alpha-cristobalite SiO2 (101) surface, single silanol coverage 4.9 /nm², reaction O-Sb(OEt)2* + H2S → O-Sb(OEt)(SH)* + EtOH (co-reactant's ligand exchange; following O-H* + Sb(OEt)3 → O-Sb(OEt)2* + EtOH; the grafted Sb is bonded to one O of the surface), cell cross-section 1.63 nm² parallel to the surface; transition-state theory on r2SCAN+rVV10 (remark: this method missed its lab check on barriers); log10 of the rate constant of crossing the barrier in s⁻¹ (from the adsorbed state, 300 °C): 8.1; log10 of the rate constant of crossing the barrier in s⁻¹ (from the adsorbed state, 400 °C): 8.5